Computed values

Formula	Symmetry	Case	Functional	Remark	Result
(10-10)-oriented Pb$_{6}$S$_{5}$Se surface	No. 164	3.6 Å thick film	DFT-PBEsol	-	⟨d$_{NN}$⟩ 2.629 Å; film thickness measured between the outermost atomic centers 3.063 Å; shortest interatomic distance 2.523 Å
(110)-oriented B1 MgO surface	-	10.4 Å thick film	DFT (r2SCAN)	-	⟨d$_{NN}$⟩ 2.045 Å; film thickness measured between the outermost atomic centers 8.823 Å; shortest interatomic distance 2.000 Å
scandium indium gallium nitride (ScIn$_{2}$GaN$_{4}$)	No. 166	(11-20) face, 8.0 Å thick film	DFT-PBEsol	-	⟨d$_{NN}$⟩ 2.129 Å; film thickness measured between the outermost atomic centers 6.468 Å; shortest interatomic distance 1.992 Å
(11-20)-oriented wurtzite AlN surface	No. 186	6.2 Å thick film	DFT-PBEsol	-	⟨d$_{NN}$⟩ 1.823 Å; film thickness measured between the outermost atomic centers 4.662 Å; shortest interatomic distance 1.792 Å
iron cobalt silicide (FeCoSi$_{4}$)	No. 166	(11-20) face, 7.6 Å thick film	DFT-PBE	doubtful	⟨d$_{NN}$⟩ 2.312 Å; film thickness measured between the outermost atomic centers 5.947 Å; shortest interatomic distance 2.285 Å
(110)-oriented body-centered cubic Mo surface	-	4.5 Å thick film	DFT (r2SCAN)	-	⟨d$_{NN}$⟩ 2.546 Å; film thickness measured between the outermost atomic centers 2.001 Å; shortest interatomic distance 2.546 Å
tantalum niobium nitride (TaNbN$_{2}$)	No. 187	(11-20) face, 8.9 Å thick film	DFT-PBEsol	-	⟨d$_{NN}$⟩ 2.102 Å; film thickness measured between the outermost atomic centers 7.341 Å; shortest interatomic distance 2.001 Å
yttrium palladium germanide (YPdGe)	No. 216	(110) face, 4.5 Å thick film	DFT-PBE	-	⟨d$_{NN}$⟩ 2.606 Å; film thickness measured between the outermost atomic centers 2.406 Å; shortest interatomic distance 2.593 Å
NiB	Cmcm	(001) surface, 6.0 Å film	DFT-PBE	-	⟨d$_{NN}$⟩ 1.930 Å; film thickness measured between the outermost atomic centers 4.352 Å; shortest interatomic distance 1.783 Å
gallium phosphide (GaP)	No. 166	(0001) face, 6.3 Å thick film	DFT (LDA)	-	⟨d$_{NN}$⟩ 2.229 Å; film thickness measured between the outermost atomic centers 4.770 Å; shortest interatomic distance 2.229 Å
lithium cobalt fluoride (LiCoF$_{4}$)	No. 14	(010) face, 9.6 Å thick film	DFT (r2SCAN)	not the ground state	⟨d$_{NN}$⟩ 1.860 Å; film thickness measured between the outermost atomic centers 8.998 Å; shortest interatomic distance 1.773 Å
zirconium titanium silicide (ZrTiSi$_{4}$)	No. 38	(010) face, 3.6 Å thick film	DFT-PBE	-	⟨d$_{NN}$⟩ 2.434 Å; film thickness measured between the outermost atomic centers 4.834 Å; shortest interatomic distance 2.331 Å
(100)-oriented theta-Al$_{2}$O$_{3}$ surface	-	5.8 Å thick film	DFT-PBE	-	⟨d$_{NN}$⟩ 1.806 Å; film thickness measured between the outermost atomic centers 3.948 Å; shortest interatomic distance 1.788 Å
Ni	Fm-3m	(001) surface, 8.7 Å film	DFT-PBEsol	-	⟨d$_{NN}$⟩ 2.413 Å; film thickness measured between the outermost atomic centers 6.824 Å; shortest interatomic distance 2.404 Å
galena (PbS)	Fm-3m	(001) surface, 6.0 Å film	DFT-PBE	-	⟨d$_{NN}$⟩ 2.700 Å; film thickness measured between the outermost atomic centers 2.809 Å; shortest interatomic distance 2.700 Å
vanadium molybdenum nitride (VMoN$_{2}$)	No. 164	(10-10) face, 7.3 Å thick film	DFT-PBE	-	⟨d$_{NN}$⟩ 2.033 Å; film thickness measured between the outermost atomic centers 6.121 Å; shortest interatomic distance 1.973 Å
rock-salt ZrN	Fm-3m	(001) surface, 11.4 Å film	DFT-PBEsol	-	⟨d$_{NN}$⟩ 2.233 Å; film thickness measured between the outermost atomic centers 9.232 Å; shortest interatomic distance 2.167 Å
magnesium zinc sulfide (MgZn$_{2}$S$_{3}$)	No. 9	(010) face, 17.2 Å thick film	DFT (LDA)	-	⟨d$_{NN}$⟩ 2.297 Å; film thickness measured between the outermost atomic centers 15.60 Å; shortest interatomic distance 2.217 Å
Hf	-	(10-10) surface slab, about 11 Å thick, with titanium in place of the outermost hafnium	DFT-PBEsol	-	⟨d$_{NN}$⟩ 2.985 Å; thickness excluding van der Waals radii 8.543 Å; nearest-neighbour separation between a substitutional atom and the host film 2.909 Å
In2Ga2AlP5	R3m	(11-20) surface, 4.0 Å film	DFT-PBEsol	-	⟨d$_{NN}$⟩ 2.335 Å; film thickness measured between the outermost atomic centers 2.674 Å; shortest interatomic distance 2.284 Å
magnesium zinc selenide (MgZnSe$_{2}$)	No. 156	(11-20) face, 10.4 Å thick film	DFT (r2SCAN)	-	⟨d$_{NN}$⟩ 2.450 Å; film thickness measured between the outermost atomic centers 8.654 Å; shortest interatomic distance 2.365 Å
(10-10)-oriented intermetallic WMo$_{2}$ surface	No. 164	11.5 Å thick film	DFT-PBEsol	-	⟨d$_{NN}$⟩ 2.611 Å; film thickness measured between the outermost atomic centers 9.924 Å; shortest interatomic distance 2.518 Å
(11-20)-oriented Nb$_{2}$CN surface	No. 166	9.4 Å thick film	DFT-PBEsol	-	⟨d$_{NN}$⟩ 2.103 Å; film thickness measured between the outermost atomic centers 7.804 Å; shortest interatomic distance 2.036 Å
ZrTiSe2Te2	Pm	sheet, 1 layer	PBE+D3(BJ)	-	⟨d$_{NN}$⟩ 2.653 Å; thickness excluding van der Waals radii 3.420 Å; lattice parameter a 3.689 Å; lattice parameter b 6.436 Å